Calculated properties

Calculations on a surface Cu atom (bonded to 9 Cu, and to O of the adsorbate; 0.1 Å above the adsorbate-free surface's top heavy atom; one of 2 alike) beside intact adsorbed SiMe2(OMe)2 on bare Cu(111) (coverage 1.14 per nm²) with PBEsol ΔSCF on r2SCAN+rVV10 geometries (remark: its lab check passed, but had no case like this) yield a Cu 2p3/2 binding energy (referenced to the Fermi level, calibrated to one measured line) of 932.45 eV and a Cu 2p3/2 binding energy shift relative to the substrate peak of -0.36 eV.